First-principles data

Task: estimate the ωB97X-D3(BJ) result for an intermediate of the gas-phase ligand exchange W((CH3)3CN)2(N(CH3)2)2 + AlH3 → WH((CH3)3CN)2(N(CH3)2) + AlH2(N(CH3)2) (singlet state, after bond formation but before bond cleavage).
Answer: W-N distance (bond that the reaction breaks) 2.17 Å, W-N Mayer bond order (bond that the reaction breaks) 0.57, Al-H distance (bond that the reaction breaks) 1.66 Å, Al-H Mayer bond order (bond that the reaction breaks) 0.61, W-H distance (bond that the reaction forms) 2.09 Å and W-H Mayer bond order (bond that the reaction forms) 0.31